{"compound": "monoclinic Cu4CoSi2S7", "space_group": "C2, no. 5", "method": "HSE06 hybrid DFT", "remark": "not the ground state", "calculated VBM–CBM gap [eV]": 1.92}
{"compound": "tetragonal ScPtCu(100) slab", "space_group": "I4mm, no. 107", "system": "slab thickness = 8.4 Å", "method": "WC", "WF [eV]": 3.32}
{"compound": "RbKCdO2", "space_group": "I4mm", "method": "SevenNet-l3i5 (machine-learned potential)", "lowest q = 0 optical phonon frequency ν_opt (minus sign if imaginary) [cm⁻¹]": 64.18}
{"compound": "tetragonal Pd12Ag3Ge", "space_group": "P4/mmm, no. 123", "system": "neutral Ge-on-Ag antisite defect (site 2 of 2), 32-atom supercell, referenced to the pure elements", "method": "r2SCAN meta-GGA", "energy of formation [eV]": -1.76}
{"compound": "tetragonal Mg5Zn", "space_group": "P4/mmm, no. 123", "system": "neutral O at an interstitial site, supercell of 54 atoms, under zinc-rich conditions", "method": "HSE06 hybrid DFT", "remark": "doubtful: it includes the strain energy of another functional's geometry", "energy of formation [eV]": -4.02}
{"compound": "AgCuS6", "space_group": "C2/m", "method": "rVV10", "lowest q = 0 optical phonon frequency ν_opt (minus sign if imaginary) [cm⁻¹]": 30.45}
{"compound": "CsCoC4O4", "space_group": "I-4", "system": "neutral Co vacancy, 40-atom cell, from the pure elements", "method": "DFT (PBEsol)", "energy of formation [eV]": 5.73}
{"compound": "Y3Co", "space_group": "Pnma", "method": "HSE06 hybrid DFT", "remark": "doubtful: it includes the strain energy of another functional's geometry", "formation energy [eV per atom]": 0.02}
{"compound": "trirutile-type nickel tantalate(001) slab", "system": "slab thickness = 18.0 Å", "method": "r2SCAN meta-GGA", "surface energy γ [J/m²]": 2.54}
{"compound": "hexagonal Sc3Rh2In3(10-10) slab", "space_group": "P-62m, no. 189", "system": "slab thickness = 12.8 Å", "method": "HSE06 hybrid DFT", "WF [eV]": 3.46}
{"compound": "monoclinic Ga3SiSn4Bi4", "space_group": "Cm, no. 8", "method": "MS-B86bl", "remark": "doubtful: it includes the strain energy of another functional's geometry", "ΔE_mix vs. I4mm GaSnBi and I4mm SiSnBi [meV/atom]": 5.014}
{"compound": "tetragonal CdZnS2", "space_group": "I-42d, no. 122", "method": "r2SCAN meta-GGA", "formation energy [eV per atom]": -0.88}
{"compound": "Cu3O2F2", "space_group": "P21/c", "method": "HSE06 hybrid DFT", "cell volume per atom [Å³ per atom]": 11.7}
{"compound": "UCo2Si2", "space_group": "Fmmm", "system": "neutral H interstitial, 30-atom cell, from the pure elements", "method": "DFT (PBEsol)", "energy of formation [eV]": 0.04}
{"compound": "monoclinic Ga2NP", "space_group": "Cm, no. 8", "system": "neutral P-on-Ga antisite defect (site 3 of 4), 32-atom supercell, referenced to the pure elements", "method": "WC", "remark": "doubtful: it includes the strain energy of another functional's geometry", "energy of formation [eV]": 1.61}
{"compound": "CdHgMg4S4Se2", "space_group": "Pm", "method": "AK13", "electron effective mass [m_0]": 0.40}
{"compound": "trigonal Mg3Cd3S2Se4", "space_group": "P3m1, no. 156", "system": "substitutional Cl impurity at the S site (next to 4 Mg), 1 of 8 replaced", "method": "WC", "remark": "doubtful: it includes the strain energy of another functional's geometry", "substitution energy [eV]": 1.04}
{"compound": "LaCuAuGe2", "space_group": "I-4m2", "method": "r2SCAN meta-GGA", "calculated VBM–CBM gap [eV]": 0.00}
{"compound": "tetragonal AcZn2VN4(100) slab", "space_group": "I-42m, no. 121", "system": "slab thickness = 13.4 Å", "method": "DFT (PBEsol)", "valence band maximum below the vacuum level [eV]": 5.16}
{"compound": "rhombohedral Ga6PAs5", "space_group": "R3, no. 146", "method": "r2SCANh", "calculated maximum bandgap in the neighbourhood of the Fermi energy [eV]": 1.658, "calculated gap between the highest occupied and lowest unoccupied levels [eV]": 1.658}
{"compound": "CaTiIr2Ge", "space_group": "I-4m2", "system": "neutral Ti vacancy, 25-atom cell, from the pure elements", "method": "r2SCAN+SOC", "remark": "doubtful: it includes the strain energy of another functional's geometry", "energy of formation [eV]": 2.87}
{"compound": "orthorhombic Fr4RbBr5(100) slab", "space_group": "Immm, no. 71", "system": "slab thickness = 10.2 Å", "method": "r2SCAN meta-GGA", "surface energy γ [J/m²]": 0.18}
{"compound": "tetragonal CaCu4Zn2", "space_group": "I4/mmm, no. 139", "method": "PET-OMAD-S (machine-learned potential)", "K0 [GPa]": 93}
{"compound": "hexagonal Y5Sn3", "space_group": "P6_3/mcm, no. 193", "system": "substitutional As impurity at the Sn site, 1 of 12 replaced", "method": "r2SCAN meta-GGA", "substitution energy [eV]": -0.89}